DFT results

Formula & Case & Theory & Remark & Quadrupole coupling C_Q of ⁷¹Ga [MHz] \\
\hline
amorphous InGaZnO4 of low density (5.24 g/cm³) & Ga atom (bonded to 5 O; to 4 O without the defect; 2.54 Å from the defect) at interstitial H (charge -1; as a hydroxyl; nearest metals Ga at 2.5 Å, In at 2.6 Å, In at 2.9 Å, Ga at 2.9 Å and In at 3.0 Å) & LAK on r2SCAN geometries & such values missed their lab check; a learned potential made the glass; metals trap two of the electrons, and in HSE06 such forms are almost never as stable as charge +1; includes a lasting rearrangement of the glass; the sign means little, as η is near 1 & 20.1 \\